Q: What does GGA-PBEsol give for PtAg3 (Pm-3m)?
A: The logarithmic average frequency of the Eliashberg function α²F(ω) with spin-orbit effects is 11.7 meV and the electron–phonon coupling constant times mean square phonon energy, including spin–orbit coupling is 27 meV².

Task: estimate the r²SCAN result for the (20-1) face of InGa2Te3 (C2/m, #12).
Answer: ionization potential 5.3 eV